Task: estimate the r²SCAN result for Ti2Sb (space group I4/mmm, No. 139).
Answer: formation enthalpy -0.55 eV/atom

Q: What does r²SCAN+rVV10 give for Co2Au2Se5 (space group P6_3/mmc, No. 194)?
A: The net magnetic moment μ is 0.00 μB/atom.

Task: estimate the r²SCAN result for the (100) surface of CsRb2As (space group Fm-3m).
Answer: surface energy per unit area 0.22 J/m²

Task: estimate the r²SCAN+rVV10 result for α-AgVO3 (space group C2/c).
Answer: shear modulus 13 GPa and Young's modulus (Y) 36 GPa

Task: estimate the r²SCAN result for ScTi2Mn (space group I4/mmm, No. 139).
Answer: volume per atom 18.6 Å^3/atom

Task: estimate the r²SCAN result for Au2MoO4 (space group P2/c).
Answer: volume per atom 14.1 Å^3/atom

Q: What does r²SCAN+rVV10 give for Cu3Ge2Sb5 (space group P3, No. 143)?
A: The theoretical VBM–CBM gap is 0.00 eV.

Q: What does r²SCAN give for Mn3Al10 (space group P63/mmc)?
A: The largest local moment is 2.35 μB, the magnetisation μ_0M is 0.00 T, the abs(P(E_F)) is 0.00 % and the magnetic energy difference ΔE = E_other − E_FM (lowest-energy other order) is -35 meV per magnetic atom.